First-principles data

La interstitial in a-Pd$_{80}$Si$_{20}$, relaxed from the largest voids, mean over sites by r²SCAN (remark: not checked against measurements; a learned potential made the glass; other atoms move most in some hops) → saddle-point solution energy of the lowest-barrier hop vs. bulk La -0.91 eV